Computed values

low-density a-InGaZnO4 (5.53 g/cm³) with interstitial H, 168-atom supercell, sample 1 / DD-PBE0 + transition-state theory with r2SCAN prefactors (remark: a learned potential made the glass; the activation energy is too high, to judge by measurements) / log₁₀(D / cm² s⁻¹) in charge state +1 at 100 °C -16.6 / log₁₀(D / cm² s⁻¹) in charge state +1 at 200 °C -13.3 / log₁₀(D / cm² s⁻¹) in charge state +1 at 300 °C -11.2 / log₁₀(D / cm² s⁻¹) in charge state +1 at 400 °C -9.7
H_i in a-Ga-Zn-O (Ga:Zn = 1:5), 150-atom supercell, sample 5 / r2SCAN + transition-state theory (remark: a learned potential made the glass; the activation energy is too high, to judge by measurements) / log₁₀(D / cm² s⁻¹) in charge state +1 at 100 °C -17.0 / log₁₀(D / cm² s⁻¹) in charge state +1 at 200 °C -13.5 / log₁₀(D / cm² s⁻¹) in charge state +1 at 300 °C -11.2 / log₁₀(D / cm² s⁻¹) in charge state +1 at 400 °C -9.6
H_i in a-Ga-Zn-O (Ga:Zn = 5:1), 174-atom supercell, sample 5 / HISS + transition-state theory with r2SCAN prefactors (remark: a learned potential made the glass; the activation energy is too high, to judge by measurements) / log₁₀(D / cm² s⁻¹) in charge state +1 at 100 °C -17.3 / log₁₀(D / cm² s⁻¹) in charge state +1 at 200 °C -14.1 / log₁₀(D / cm² s⁻¹) in charge state +1 at 300 °C -12.0 / log₁₀(D / cm² s⁻¹) in charge state +1 at 400 °C -10.5
H at an interstitial site in amorphous In-Ga-Zn oxide (In:Ga:Zn = 3:1:2 at. ratio), 168-atom supercell, sample 1 / HISS + transition-state theory with r2SCAN prefactors (remark: a learned potential made the glass; the activation energy is too high, to judge by measurements) / log₁₀(D / cm² s⁻¹) in charge state +1 at 100 °C -15.2 / log₁₀(D / cm² s⁻¹) in charge state +1 at 200 °C -12.5 / log₁₀(D / cm² s⁻¹) in charge state +1 at 300 °C -10.8 / log₁₀(D / cm² s⁻¹) in charge state +1 at 400 °C -9.6
oxygen vacancy in amorphous indium–gallium–zinc oxide (In:Ga:Zn atomic ratio 1:3:6), sample mean / HSE06 (relaxed in HSE06) + transition-state theory with r2SCAN prefactors (remark: a learned potential made the glass; not checked against measurements) / log10 D (cm²/s) at 100 °C, EF at the CBM, with trapping in charge state 0 -24.2 / log10 D (cm²/s) at 200 °C, EF at the CBM, with trapping in charge state 0 -19.3 / log10 D (cm²/s) at 300 °C, EF at the CBM, with trapping in charge state 0 -16.1 / log10 D (cm²/s) at 400 °C, EF at the CBM, with trapping in charge state 0 -13.9
interstitial H in amorphous In-Ga-Zn oxide (In:Ga:Zn = 1:3:2), 168-atom sample no. 6 / DD-PBE0 + transition-state theory with r2SCAN prefactors (remark: a learned potential made the glass; the activation energy is too high, to judge by measurements) / log₁₀(D / cm² s⁻¹) in charge state +1 at 100 °C -16.4 / log₁₀(D / cm² s⁻¹) in charge state +1 at 200 °C -13.0 / log₁₀(D / cm² s⁻¹) in charge state +1 at 300 °C -10.8 / log₁₀(D / cm² s⁻¹) in charge state +1 at 400 °C -9.3
missing oxygen atom in amorphous In-Ga oxide with an In-to-Ga atomic ratio of 1:2, 180-atom supercell, sample 6 / r2SCAN + transition-state theory (remark: a learned potential made the glass; not checked against measurements; corrected for the glass's own relaxation) / log₁₀(D / cm² s⁻¹) in charge state +2 at 100 °C -22.2 / log₁₀(D / cm² s⁻¹) in charge state +2 at 200 °C -17.5 / log₁₀(D / cm² s⁻¹) in charge state +2 at 300 °C -14.4 / log₁₀(D / cm² s⁻¹) in charge state +2 at 400 °C -12.3
missing oxygen atom in amorphous In-Ga oxide with an In-to-Ga atomic ratio of 2:1, 180-atom supercell, sample 6 / HSE06 (relaxed in HSE06) + transition-state theory with r2SCAN prefactors (remark: a learned potential made the glass; not checked against measurements; corrected for the glass's own relaxation) / log₁₀(D / cm² s⁻¹) in charge state +2 at 100 °C -22.6 / log₁₀(D / cm² s⁻¹) in charge state +2 at 200 °C -18.1 / log₁₀(D / cm² s⁻¹) in charge state +2 at 300 °C -15.1 / log₁₀(D / cm² s⁻¹) in charge state +2 at 400 °C -13.1
H at an interstitial site in amorphous In-Ga-Zn oxide (In:Ga:Zn = 1:2:1 at. ratio), sample mean / DD-PBE0 + transition-state theory with r2SCAN prefactors (remark: a learned potential made the glass; the activation energy is too high, to judge by measurements) / log10 D (cm²/s) at 100 °C, EF at the CBM, with trapping in charge state -1 -21.3 / log10 D (cm²/s) at 200 °C, EF at the CBM, with trapping in charge state -1 -17.1 / log10 D (cm²/s) at 300 °C, EF at the CBM, with trapping in charge state -1 -14.3 / log10 D (cm²/s) at 400 °C, EF at the CBM, with trapping in charge state -1 -12.4
missing oxygen atom in amorphous Ga-Zn oxide with an Ga-to-Zn atomic ratio of 1:2, 156-atom supercell, sample 3 / HISS + transition-state theory with r2SCAN prefactors (remark: a learned potential made the glass; not checked against measurements; corrected for the glass's own relaxation) / log₁₀(D / cm² s⁻¹) in charge state +2 at 100 °C -17.6 / log₁₀(D / cm² s⁻¹) in charge state +2 at 200 °C -14.2 / log₁₀(D / cm² s⁻¹) in charge state +2 at 300 °C -12.0 / log₁₀(D / cm² s⁻¹) in charge state +2 at 400 °C -10.5
H at an interstitial site in amorphous In-Ga-Zn oxide (In:Ga:Zn = 2:1:2 at. ratio), 161-atom supercell, sample 5 / HISS + transition-state theory with r2SCAN prefactors (remark: a learned potential made the glass; the activation energy is too high, to judge by measurements) / log₁₀(D / cm² s⁻¹) in charge state +1 at 100 °C -22.4 / log₁₀(D / cm² s⁻¹) in charge state +1 at 200 °C -17.9 / log₁₀(D / cm² s⁻¹) in charge state +1 at 300 °C -15.0 / log₁₀(D / cm² s⁻¹) in charge state +1 at 400 °C -12.9
missing oxygen atom in amorphous In-Ga oxide with an In-to-Ga atomic ratio of 1:1, sample mean / r2SCAN + transition-state theory (remark: a learned potential made the glass; not checked against measurements) / log₁₀(D / cm² s⁻¹) in charge state +2 at 100 °C -20.0 / log₁₀(D / cm² s⁻¹) in charge state +2 at 200 °C -16.2 / log₁₀(D / cm² s⁻¹) in charge state +2 at 300 °C -13.7 / log₁₀(D / cm² s⁻¹) in charge state +2 at 400 °C -11.9
interstitial H in amorphous In-Ga-Zn oxide (In:Ga:Zn = 2:2:1), 168-atom sample no. 4 / HSE06 + transition-state theory with r2SCAN prefactors (remark: a learned potential made the glass; the activation energy is too high, to judge by measurements) / log₁₀(D / cm² s⁻¹) in charge state +1 at 100 °C -18.6 / log₁₀(D / cm² s⁻¹) in charge state +1 at 200 °C -15.1 / log₁₀(D / cm² s⁻¹) in charge state +1 at 300 °C -12.9 / log₁₀(D / cm² s⁻¹) in charge state +1 at 400 °C -11.3
H at an interstitial site in amorphous In-Ga-Zn oxide (In:Ga:Zn = 4:2:3 at. ratio), 168-atom supercell, sample 3 / HSE06 (relaxed in HSE06) + transition-state theory with r2SCAN prefactors (remark: a learned potential made the glass; the activation energy is too high, to judge by measurements; corrected for the glass's own relaxation) / log₁₀(D / cm² s⁻¹) in charge state +1 at 100 °C -18.5 / log₁₀(D / cm² s⁻¹) in charge state +1 at 200 °C -14.8 / log₁₀(D / cm² s⁻¹) in charge state +1 at 300 °C -12.3 / log₁₀(D / cm² s⁻¹) in charge state +1 at 400 °C -10.6
missing oxygen atom in amorphous In-Zn oxide with an In-to-Zn atomic ratio of 1:2, 156-atom supercell, sample 4 / r2SCAN + transition-state theory (remark: a learned potential made the glass; not checked against measurements) / log₁₀(D / cm² s⁻¹) in charge state +2 at 100 °C -16.5 / log₁₀(D / cm² s⁻¹) in charge state +2 at 200 °C -13.5 / log₁₀(D / cm² s⁻¹) in charge state +2 at 300 °C -11.6 / log₁₀(D / cm² s⁻¹) in charge state +2 at 400 °C -10.3
missing oxygen atom in amorphous Ga-Zn oxide with an Ga-to-Zn atomic ratio of 2:1, 168-atom supercell, sample 8 / HSE06 (relaxed in HSE06) + transition-state theory with r2SCAN prefactors (remark: a learned potential made the glass; not checked against measurements; the highest saddle's energy is only estimated; corrected for the glass's own relaxation) / log₁₀(D / cm² s⁻¹) in charge state +2 at 100 °C -21.5 / log₁₀(D / cm² s⁻¹) in charge state +2 at 200 °C -17.4 / log₁₀(D / cm² s⁻¹) in charge state +2 at 300 °C -14.7 / log₁₀(D / cm² s⁻¹) in charge state +2 at 400 °C -12.9
oxygen vacancy in amorphous indium–gallium–zinc oxide (In:Ga:Zn atomic ratio 2:3:1), sample mean / HSE06 (relaxed in HSE06) + transition-state theory with r2SCAN prefactors (remark: a learned potential made the glass; not checked against measurements) / log₁₀(D / cm² s⁻¹) in charge state +2 at 100 °C -22.0 / log₁₀(D / cm² s⁻¹) in charge state +2 at 200 °C -17.7 / log₁₀(D / cm² s⁻¹) in charge state +2 at 300 °C -14.8 / log₁₀(D / cm² s⁻¹) in charge state +2 at 400 °C -12.8
H at an interstitial site in amorphous In-Ga-Zn oxide (In:Ga:Zn = 1:1:2 at. ratio), 162-atom supercell, sample 4 / HSE06 (relaxed in HSE06) + transition-state theory with r2SCAN prefactors (remark: a learned potential made the glass; the activation energy is too high, to judge by measurements) / log₁₀(D / cm² s⁻¹) in charge state +1 at 100 °C -21.9 / log₁₀(D / cm² s⁻¹) in charge state +1 at 200 °C -17.5 / log₁₀(D / cm² s⁻¹) in charge state +1 at 300 °C -14.7 / log₁₀(D / cm² s⁻¹) in charge state +1 at 400 °C -12.7
O-site vacancy in the amorphous phase of Ga2O3, 180-atom supercell, sample 4 / HSE06 (relaxed in HSE06) + transition-state theory with r2SCAN prefactors (remark: a learned potential made the glass; not checked against measurements; corrected for the glass's own relaxation; a lower path may be missing) / log10 D (cm²/s) at 100 °C, EF at the CBM, with trapping in charge state 0 -30.6 / log10 D (cm²/s) at 200 °C, EF at the CBM, with trapping in charge state 0 -24.2 / log10 D (cm²/s) at 300 °C, EF at the CBM, with trapping in charge state 0 -20.1 / log10 D (cm²/s) at 400 °C, EF at the CBM, with trapping in charge state 0 -17.1
oxygen vacancy in amorphous indium–gallium–zinc oxide (In:Ga:Zn atomic ratio 10:1:1), 177-atom supercell, sample 4 / HSE06 (relaxed in HSE06) + transition-state theory with r2SCAN prefactors (remark: a learned potential made the glass; not checked against measurements; the highest saddle's energy is only estimated; a lower path may be missing) / log₁₀(D / cm² s⁻¹) in charge state +2 at 100 °C -18.7 / log₁₀(D / cm² s⁻¹) in charge state +2 at 200 °C -15.1 / log₁₀(D / cm² s⁻¹) in charge state +2 at 300 °C -12.8 / log₁₀(D / cm² s⁻¹) in charge state +2 at 400 °C -11.3
missing oxygen atom in amorphous In-Ga oxide with an In-to-Ga atomic ratio of 3:1, sample mean / HSE06 + transition-state theory with r2SCAN prefactors (remark: a learned potential made the glass; not checked against measurements) / log10 D (cm²/s) at 100 °C, EF at the CBM, with trapping in charge state 0 -20.5 / log10 D (cm²/s) at 200 °C, EF at the CBM, with trapping in charge state 0 -16.5 / log10 D (cm²/s) at 300 °C, EF at the CBM, with trapping in charge state 0 -13.8 / log10 D (cm²/s) at 400 °C, EF at the CBM, with trapping in charge state 0 -12.0
oxygen vacancy in amorphous indium–gallium–zinc oxide (In:Ga:Zn atomic ratio 2:1:1), 171-atom supercell, sample 8 / r2SCAN + transition-state theory (remark: a learned potential made the glass; not checked against measurements) / log10 D (cm²/s) at 100 °C, EF at the CBM, with trapping in charge state 0 -23.5 / log10 D (cm²/s) at 200 °C, EF at the CBM, with trapping in charge state 0 -19.0 / log10 D (cm²/s) at 300 °C, EF at the CBM, with trapping in charge state 0 -16.1
interstitial H in amorphous In-Zn oxide (In:Zn = 1:3), mean over samples / DD-PBE0 + transition-state theory with r2SCAN prefactors (remark: a learned potential made the glass; the activation energy is too high, to judge by measurements) / log10 D (cm²/s) at 100 °C, EF at the CBM, with trapping in charge state -1 -19.0 / log10 D (cm²/s) at 200 °C, EF at the CBM, with trapping in charge state -1 -15.2 / log10 D (cm²/s) at 300 °C, EF at the CBM, with trapping in charge state -1 -12.7 / log10 D (cm²/s) at 400 °C, EF at the CBM, with trapping in charge state -1 -11.0
oxygen vacancy in amorphous indium–gallium–zinc oxide (In:Ga:Zn atomic ratio 5:1:3), sample mean / HSE06 + transition-state theory with r2SCAN prefactors (remark: a learned potential made the glass; not checked against measurements) / log10 D (cm²/s) at 100 °C, EF at the CBM, with trapping in charge state 0 -20.2 / log10 D (cm²/s) at 200 °C, EF at the CBM, with trapping in charge state 0 -16.2 / log10 D (cm²/s) at 300 °C, EF at the CBM, with trapping in charge state 0 -13.6 / log10 D (cm²/s) at 400 °C, EF at the CBM, with trapping in charge state 0 -11.8
interstitial H in amorphous In-Ga-Zn oxide (In:Ga:Zn = 1:4:1), 174-atom sample no. 1 / HSE06 + transition-state theory with r2SCAN prefactors (remark: a learned potential made the glass; the activation energy is too high, to judge by measurements) / log₁₀(D / cm² s⁻¹) in charge state +1 at 100 °C -17.5 / log₁₀(D / cm² s⁻¹) in charge state +1 at 200 °C -14.1 / log₁₀(D / cm² s⁻¹) in charge state +1 at 300 °C -11.9 / log₁₀(D / cm² s⁻¹) in charge state +1 at 400 °C -10.5
missing oxygen atom in amorphous In-Zn oxide with an In-to-Zn atomic ratio of 2:1, sample mean / HISS + transition-state theory with r2SCAN prefactors (remark: a learned potential made the glass; not checked against measurements) / log₁₀(D / cm² s⁻¹) in charge state +2 at 100 °C -17.8 / log₁₀(D / cm² s⁻¹) in charge state +2 at 200 °C -14.2 / log₁₀(D / cm² s⁻¹) in charge state +2 at 300 °C -11.9 / log₁₀(D / cm² s⁻¹) in charge state +2 at 400 °C -10.2
an O vacancy in amorphous In-Ga-Zn oxide (In:Ga:Zn = 1:1:4), 156-atom sample no. 5 / r2SCAN + transition-state theory (remark: a learned potential made the glass; not checked against measurements; corrected for the glass's own relaxation) / log10 D (cm²/s) at 100 °C, EF at the CBM, with trapping in charge state 0 -18.4 / log10 D (cm²/s) at 200 °C, EF at the CBM, with trapping in charge state 0 -14.9 / log10 D (cm²/s) at 300 °C, EF at the CBM, with trapping in charge state 0 -12.6 / log10 D (cm²/s) at 400 °C, EF at the CBM, with trapping in charge state 0 -11.0
interstitial H in amorphous In-Ga oxide (In:Ga = 1:5), mean over samples / DD-PBE0 + transition-state theory with r2SCAN prefactors (remark: a learned potential made the glass; the activation energy is too high, to judge by measurements) / log₁₀(D / cm² s⁻¹) in charge state +1 at 100 °C -20.0 / log₁₀(D / cm² s⁻¹) in charge state +1 at 200 °C -16.0 / log₁₀(D / cm² s⁻¹) in charge state +1 at 300 °C -13.4 / log₁₀(D / cm² s⁻¹) in charge state +1 at 400 °C -11.6